Computed values

trigonal In2N3Sc (space group P3m1) by LAK (remark: doubtful) -> hole effective mass (harmonic mean over directions) 0.771 mₑ
tetragonal AgNaTe (space group P4/nmm) by BEEF-vdW -> hole effective mass (harmonic mean over directions) 0.201 mₑ
tetragonal Li4Rb4SeTe3 (space group I4mm) by WC (remark: doubtful) -> hole effective mass (harmonic mean over directions) 0.806 mₑ
LiCaP (space group P-62m) by DFT (PBEsol) -> hole effective mass (harmonic mean over directions) 0.314 mₑ, VRH shear modulus G 43.42 GPa, Hill-averaged Young's modulus 102.4 GPa, C11 97.01 GPa, C12 23.65 GPa
monoclinic Hf2S5SeTi (space group Cm) by DFT (LDA) -> hole effective mass (harmonic mean over directions) 0.267 mₑ
MgBi2F8 (space group C2/m) by rVV10 -> hole effective mass (harmonic mean over directions) 1.973 mₑ, VRH shear modulus G 25.92 GPa, Hill-averaged Young's modulus 69.85 GPa, max. Γ phonon freq. (computed cell) 527.7 cm-1, Poisson's ratio from the Hill-averaged bulk and shear moduli 0.347
Zn6Te5Se (space group Cm) by DFT (r2SCAN) -> hole effective mass (harmonic mean over directions) 0.267 mₑ, max. Γ phonon freq. (computed cell) 205.8 cm-1
Sr2Au2AsPO8 (space group Amm2) by r2SCAN+D3(BJ) -> hole effective mass (harmonic mean over directions) 1.192 mₑ, max. Γ phonon freq. (computed cell) 1021 cm-1
rhombohedral CsI6LaNa2 (space group R3) by DFT (PBEsol) (remark: doubtful) -> hole effective mass (harmonic mean over directions) 1.562 mₑ
trigonal Ba2CaO9SrTa2 (space group P-3m1) by DFT (PBEsol) (remark: doubtful) -> hole effective mass (harmonic mean over directions) 1.400 mₑ
cubic AgLiS (space group F-43m) by AM05 -> hole effective mass (harmonic mean over directions) 0.287 mₑ, VRH shear modulus G 23.15 GPa, Hill-averaged Young's modulus 61.24 GPa, C11 85.93 GPa, C12 43.50 GPa
CuSbS4 (space group C2/c) by rVV10 -> hole effective mass (harmonic mean over directions) 1.143 mₑ, VRH shear modulus G 7.55 GPa, Hill-averaged Young's modulus 20.22 GPa, max. Γ phonon freq. (computed cell) 382.0 cm-1, Poisson's ratio from the Hill-averaged bulk and shear moduli 0.339
trigonal CrF6InPb (space group P3) by r2SCAN+rVV10 -> hole effective mass (harmonic mean over directions) 2.444 mₑ, VRH shear modulus G 14.30 GPa, Hill-averaged Young's modulus 36.51 GPa, C11 62.85 GPa, C12 37.15 GPa, C13 13.41 GPa
rhombohedral Al3InPSb3 (space group R3m) by rSCAN -> hole effective mass (harmonic mean over directions) 0.208 mₑ
trigonal MgS3Sr2 (space group P-3m1) by DFT (PBEsol) -> hole effective mass (harmonic mean over directions) 0.488 mₑ, VRH shear modulus G 33.60 GPa, Hill-averaged Young's modulus 84.83 GPa, C11 97.15 GPa, C12 40.09 GPa
trigonal Br6LiRb2Rh (space group P-3m1) by TASK (remark: doubtful) -> hole effective mass (harmonic mean over directions) 2.861 mₑ
monoclinic Bi2O7Si2 (space group C2/m) by r2SCAN+D3(BJ)-ATM -> hole effective mass (harmonic mean over directions) 0.940 mₑ
Na2BaSiS4 (space group I-42m) by mBEEF -> hole effective mass (harmonic mean over directions) 1.421 mₑ
Sr2LaNbO6 (space group C2/m) by hybrid DFT (HSE06) -> hole effective mass (harmonic mean over directions) 2.828 mₑ, VRH shear modulus G 49.39 GPa, Hill-averaged Young's modulus 131.9 GPa, max. Γ phonon freq. (computed cell) 773.9 cm-1, Poisson's ratio from the Hill-averaged bulk and shear moduli 0.335, polycrystalline P-wave velocity 5.997 km s⁻¹
Cd3ZnS2Te2 (space group R3m) by DFT (r2SCAN) -> hole effective mass (harmonic mean over directions) 0.293 mₑ
monoclinic Al6Fe2HfOsTi2 (space group Cm) by HISS (remark: doubtful) -> hole effective mass (harmonic mean over directions) 0.530 mₑ
MgIn2S4 (space group I-4) by DFT (r2SCAN) (remark: doubtful) -> hole effective mass (harmonic mean over directions) 0.604 mₑ
YGaAl2N4 (space group Pmm2) by DFT (PBEsol) -> hole effective mass (harmonic mean over directions) 1.592 mₑ, VRH shear modulus G 61.52 GPa, Hill-averaged Young's modulus 164.1 GPa, Poisson's ratio from the Hill-averaged bulk and shear moduli 0.334, polycrystalline P-wave velocity 7.367 km s⁻¹
tetragonal AlGaLi2O4 (space group I-4) by TM (remark: doubtful) -> hole effective mass (harmonic mean over directions) 3.194 mₑ
tetragonal AgCuSiTe4Zn (space group I-4) by r2SCAN+D4+SOC (remark: doubtful: the gap is so narrow that the bands may be inverted) -> hole effective mass (harmonic mean over directions) 0.120 mₑ
AuAlS2 (space group Pccm) by mTASK -> hole effective mass (harmonic mean over directions) 0.325 mₑ
tetragonal Cs2FNbO3 (space group I4mm) by DFT (LDA) -> hole effective mass (harmonic mean over directions) 1.680 mₑ
triclinic Cu2InSScSe3 (space group P1) by DFT (r2SCAN) (remark: doubtful) -> hole effective mass (harmonic mean over directions) 1.892 mₑ
tetragonal AgGaSe4Si (space group I-4) by TASK -> hole effective mass (harmonic mean over directions) 1.611 mₑ
LiCuZnSnS2Se2 (space group P1) by hybrid DFT (HSE06) -> hole effective mass (harmonic mean over directions) 0.504 mₑ, mixing energy relative to Cu2ZnSnS2Se2 and Li2ZnSnS2Se2 in the C2 structure 1.036 meV/atom
Cu2SbAsS8 (space group C2) by r2SCAN+D3(BJ)-ATM+SOC -> hole effective mass (harmonic mean over directions) 1.797 mₑ
hexagonal AgAl2CuO4 (space group P-6m2) by rMS-RPBEl (remark: doubtful) -> hole effective mass (harmonic mean over directions) 6.803 mₑ